| compound | case | theory | remark | result |
|---|---|---|---|---|
| Si(100)-(2×1), with one F on each dimer atom | one impact of a neutral 25 eV Xe atom, incident along the normal, on a line that passes 1.31 Å from Si 2.5 Å below the top and 0.63 Å from Si 3.9 Å below the top, slab at 0 K, depths below the host's highest atom, negative above it | r²SCAN molecular dynamics | one trajectory, not a mean | distance from the impinging particle to its closest neighbor after 67.5 fs of simulation time 2.96 Å; distance from the impinging particle to its closest neighbor after 79.6 fs of simulation time 2.67 Å; distance from the impinging particle to its closest neighbor after 96.1 fs of simulation time 2.29 Å; distance from the impinging particle to its closest neighbor after 135.1 fs of simulation time 2.42 Å; distance from the impinging particle to its closest neighbor after 297.1 fs of simulation time 2.59 Å; distance from the impinging particle to its closest neighbor after 507.1 fs of simulation time 2.85 Å |
| restructured clean monoclinic HfO2(001) slab | one impact of a neutral 25 eV Ar atom, incident along the normal, on a line that passes 1.65 Å from O 0.1 Å below the top and 1.17 Å from O 1.7 Å below the top, slab at 0 K, depths below the host's highest atom, negative above it | r²SCAN molecular dynamics | one trajectory, not a mean | distance from the impinging particle to its closest neighbor after 1.2 fs of simulation time 3.37 Å; distance from the impinging particle to its closest neighbor after 7.1 fs of simulation time 2.82 Å; distance from the impinging particle to its closest neighbor after 13 fs of simulation time 2.34 Å; distance from the impinging particle to its closest neighbor after 19 fs of simulation time 2.03 Å; distance from the impinging particle to its closest neighbor after 25.2 fs of simulation time 2.05 Å; distance from the impinging particle to its closest neighbor after 31.8 fs of simulation time 1.87 Å |